According to r2SCAN+D3(BJ), triclinic C12H12N2Te2 in P-1 (+1.2% axial strain in the [001] direction) has a computed energy band gap of 1.57 eV.

According to DFT (PBEsol), tetragonal ZnCu2O4 in I41/a (biaxial ε∥ = -2.4%, (001) plane) has a ΔE vs. the undeformed cell of 10.34 meV per atom and a half-trace of the in-plane stress tensor (compression negative) of -7.122 GPa.

According to SevenNet-0 (machine-learned potential), cubic RuBa2LiO6 in Fm-3m has a wavenumber of the lowest-lying optical phonon at the Brillouin zone centre (negative if imaginary) of 107.6 cm-1.

According to rVV10, tetragonal Pd6CoFe in P4/mmm (biaxial ε∥ = -0.75%, (001) plane) has a net magnetization of 0.90 μB per atom.

According to MACE-MPA-0 (machine-learned potential), rhombohedral Co2Cr2C in R-3m has a wavenumber of the lowest-lying optical phonon at the Brillouin zone centre (negative if imaginary) of 87.72 cm-1.

According to B3LYP, trigonal PbGaIO6 in P312 has a computed minimum vertical band gap of 3.774 eV.

At the v2-sregTM level, orthorhombic Ni4LaSi in Cmmm shows an optical reflectivity at a wavelength of 589 nm of 59.77 %, a refractive index n (λ = 589 nm) of 2.417, an Im(ñ) at 589 nm of 3.515, a refractive index n (λ = 193 nm) of 1.502 and an Im(ñ) at 193 nm of 1.887.

At the r2SCAN meta-GGA level, trigonal IrMgCsCl6 in P312 shows a wavenumber of the lowest-lying optical phonon at the Brillouin zone centre (negative if imaginary) of 42.30 cm-1, a photon energy at which the absorption coefficient reaches 10 μm⁻¹ of 4.390 eV, an optical reflectivity at a wavelength of 589 nm of 9.360 %, a refractive index n (λ = 589 nm) of 1.882, an Im(ñ) at 589 nm of 0.000 and a refractive index n (λ = 193 nm) of 1.754.

According to HSE06 hybrid DFT, orthorhombic NaAuS in Cmcm (using the AuCuS cell parameters) has a computed minimum vertical band gap of 3.095 eV.

At the WC level, TaCo4Al5 in P4/mmm shows an electronic density of states near the Fermi level (within about 0.2 eV) of 0.483 states/eV per atom.

According to rVV10, fluorite-type magnesium difluoride has a G_Hill of 37.33 GPa, a Hill Young's modulus EH of 100.8 GPa, an elastic stiffness constant C11 of 279.2 GPa, an elastic stiffness constant C12 of 29.44 GPa and an elastic stiffness constant C44 of 11.38 GPa. Experimentally, MgF2 (P42/mnm) has a shear modulus of 54.5 GPa (polycrystal) and a Young's modulus of 114 GPa (298 K, Irtran 1).

According to r2SCAN meta-GGA, hexagonal barium digermanide in P6/mmm has a computed energy band gap of 0.00 eV. Experiment gives BaGe2 (orthorhombic, Pnma) a band gap of 1.0 eV.